Calculated properties

At the RPBE//rev-vdW-DF2 level, SiCl<sub>4</sub>(a) → SiCl<sub>3</sub>(a) + Cl(a) on the Mo(321) facet (remark: not checked against measurements) shows a reaction energy at infinite separation of the adsorbed species of -1.87 eV.
At the r2SCAN+rVV10//rev-vdW-DF2 level, the reaction CH3CNHC* → CH3CNC* + H* on Ru(10-15) (remark: not checked against measurements) shows a reaction energy at infinite separation of the adsorbed species of -0.10 eV.
At the rev-vdW-DF2//r2SCAN+rVV10 level, the reaction [C4H9O3P]H* + Ru(EtCp)2 → [C4H9O3P]Ru(EtCp)* + EtCpH (Ru(EtCp)2 = bis(ethylcyclopentadienyl)ruthenium) at a full inhibitor layer of butylphosphonic acid (bound by BuPO3H2 + OH* → PC4H10O3* + H2O; 3.4 per nm²) on amorphous SiO<sub>2</sub> with 4.1×10¹⁴ OH/cm² (surface cell area 1.45 nm²) (remark: not checked against measurements; one patch of a glass that a learned potential made; the slab has a lower form) shows a ΔE<sub>rxn</sub> (separated reactants → adsorbed products) of 1.03 eV.